Computed values

Ti<sub>4</sub>SnTe<sub>8</sub> (I-4m2), neutral Te vacancy (3-fold site), pure-element reservoirs, 26-atom supercell; PET-OMat-S (machine-learned potential); formation energy: 2.94 eV
δ-Al<sub>3</sub>Ni<sub>2</sub> (P-3m1), Zn-for-Ni substitution, 1 of 12 replaced; r²SCAN; density of states within about 0.4 eV of the Fermi level: 0.239 states/eV per atom